We ran PBEsol on a neutral S-site vacancy (V_{S}) (site 1 of 3) in a sheet of Pt2 S3 Se1 (calculated in a cell of 36 atoms) (remark: doubtful) and found that its conduction band minimum below the vacuum level is 4.89 eV. When Al substituting for Ge in a sheet of GeO (6.25% Al) is calculated with PBEsol (remark: doubtful), the conduction band minimum below the vacuum level is 3.31 eV. We ran r2SCAN+D3(BJ) on an ultrathin sheet of As2 Ge3 P1 (space group C2/m) (2L) and found that its conduction band minimum below the vacuum level is 3.93 eV. We ran r2SCAN on the (10-10) potassium bismuth disulfide surface (space group P-3m1) (10.5 Å thick film) and found that its conduction band minimum below the vacuum level is 3.28 eV. We ran rVV10 on the (11-20) K1 P1 Zn1 surface (space group P63/mmc) (6.1 Å thick film) and found that its conduction band minimum below the vacuum level is 3.28 eV. When a neutral Ti-site vacancy (V_{Ti}) in a sheet of O3 Sn1 Ti1 (calculated in a cell of 30 atoms) is calculated with r2SCAN (remark: doubtful), the conduction band minimum below the vacuum level is 5.23 eV. We ran r2SCAN on the (100) Br5 Na2 Tl3 surface (space group C2/m) (12.7 Å thick film) and found that its conduction band minimum below the vacuum level is 2.86 eV. When the (110) Cr1 Cs2 F6 Na1 surface (space group Fm-3m) (6.1 Å thick film) is calculated with r2SCAN, the conduction band minimum below the vacuum level is 1.71 eV. When the (10-10) Al2 O6 Pb1 Zr1 surface (space group P-3m1) (11.9 Å thick film) is calculated with HSEsol, the conduction band minimum below the vacuum level is 2.58 eV. When an ultrathin sheet of In1 S4 Tl5 (space group C2/m) (2L) is calculated with HSE06, the conduction band minimum below the vacuum level is 3.68 eV. When a neutral C-site vacancy (V_{C}) (site 2 of 2) in a sheet of zinc tetracyanidoborate (calculated in a cell of 19 atoms) is calculated with HSE06 (remark: doubtful), the conduction band minimum below the vacuum level is 4.71 eV. We ran vdW-DF3-opt2 on an ultrathin sheet of thallium(III) oxychloride (space group Pmmn) (1-layer) and found that its conduction band minimum below the vacuum level is 6.52 eV.